With r2SCAN+rVV10, we obtain for the bismuth protactinium sulfide BiPaS₄ (No. 12) a formation energy of -1.19 eV/atom.